DFT results

## slab model of the monoclinic Hf0.5Zr0.5O2 (001) surface (P21/c, free-standing, 6 cation layers), Hf and Zr planes in alternation, 2×1 cell, bare slab, 1 Be substituted for Hf and 1 O vacancy per 53 Å² cell, dopants in the next-to-surface cation layer of the pre-doping lower-vacuum-level face
PBEsol on r2SCAN+rVV10 geometries results
remark: not checked against measurements
solution energy per Be, taking up wurtzite BeO and giving off monoclinic HfO2: 1.465 eV per Be
doping-induced change in the vacuum-level step (face with the higher undoped vacuum level minus face with the lower): -0.43 eV